Within a fit to the RPA's screening (on r2SCAN's bands), cubic BAs [F-43m] is found to have an inverse screening radius of 1.36 Å⁻¹.